Within r²SCAN, Mn2Ru4GaGe (manganese ruthenium gallium germanide) [No. 166] is found to have a maximum local magnetic moment of 3.19 μ_B, a magnetisation μ_0M of 0.00 T, a magnitude of the spin polarisation P at the Fermi energy of 0.00 % and an energy change from FM to the most stable non-FM ordering of -71 meV per magnetic atom.
Within r²SCAN, Ba2Ni3N2 (barium nickel nitride) [No. 41] (remark: the magnetic order is undecided) is found to have a maximum local magnetic moment of 0.38 μ_B, a magnetisation μ_0M of 0.10 T, a magnitude of the spin polarisation P at the Fermi energy of 5 % and an energy change from FM to the most stable non-FM ordering of 0.0 meV per magnetic atom.
Ni3Zn [Pm-3m] was studied in r²SCAN, where its maximum local magnetic moment equals 0.54 μ_B, its magnetisation μ_0M equals 0.39 T, its magnitude of the spin polarisation P at the Fermi energy equals 57 % and its energy change from FM to the most stable non-FM ordering equals 49 meV per magnetic atom.
Within r²SCAN, ThFe2Ge2 (thorium iron germanide) [No. 139] is found to have a maximum local magnetic moment of 2.61 μ_B, a magnetisation μ_0M of 0.00 T, a magnitude of the spin polarisation P at the Fermi energy of 0.00 % and an energy change from FM to the most stable non-FM ordering of -11 meV per magnetic atom.
Ag6(TeO6)(O2) [No. 148] was studied in r²SCAN, where its maximum local magnetic moment equals 0.34 μ_B, its magnetisation μ_0M equals 0.00 T and its energy change from FM to the most stable non-FM ordering equals -13 meV per magnetic atom.
BaW2O6 (barium tungsten oxide) [No. 12] was studied in r2SCAN+U (remark: the magnetic order is undecided), where its maximum local magnetic moment equals 0.45 μ_B, its magnetisation μ_0M equals 0.17 T and its energy change from FM to the most stable non-FM ordering equals 0.0 meV per magnetic atom.
In2VO5 (indium vanadium oxide) [No. 33] was studied in r2SCAN+U (remark: the magnetic order is undecided), where its maximum local magnetic moment equals 0.75 μ_B, its magnetisation μ_0M equals 0.12 T and its energy change from FM to the most stable non-FM ordering equals 1 meV per magnetic atom.
Within r²SCAN, Y5Al2Te2 [Cmce] is found to have a maximum local magnetic moment of 0.38 μ_B, a magnetisation μ_0M of 0.14 T, a magnitude of the spin polarisation P at the Fermi energy of 57 % and an energy change from FM to the most stable non-FM ordering of 11 meV per magnetic atom.
Fe3Pt4Ga [Pmmm] was studied in r²SCAN, where its maximum local magnetic moment equals 3.33 μ_B, its magnetisation μ_0M equals 1.11 T, its magnitude of the spin polarisation P at the Fermi energy equals 52 % and its energy change from FM to the most stable non-FM ordering equals 20 meV per magnetic atom.
GaVO3 (gallium vanadium oxide) [No. 148] was studied in r2SCAN+U, where its maximum local magnetic moment equals 1.50 μ_B, its magnetisation μ_0M equals 0.00 T and its energy change from FM to the most stable non-FM ordering equals -18 meV per magnetic atom.
SmGd3Al4O12 (samarium gadolinium aluminum oxide) [No. 6] was studied in r²SCAN (remark: 4f moments left out; the magnetic order is undecided), where its maximum local magnetic moment equals 6.87 μ_B, its magnetisation μ_0M equals 0.39 T and its energy change from FM to the most stable non-FM ordering equals -1 meV per magnetic atom.
Within r²SCAN, Mn2InCr3Se8 [R-3m] is found to have a maximum local magnetic moment of 4.25 μ_B, a magnetisation μ_0M of 0.70 T and an energy change from FM to the most stable non-FM ordering of 3 meV per magnetic atom.